Simulation summary

Zn2Mg4S4TeSe [No. 8] was studied in DFT (LDA) (remark: doubtful: it includes the strain energy of another functional's geometry), where its energy of mixing ΔE_mix (reference states: Mg2ZnS2Se and Mg2ZnS2Te, both in space group Cmc21) equals 4.379 meV/atom.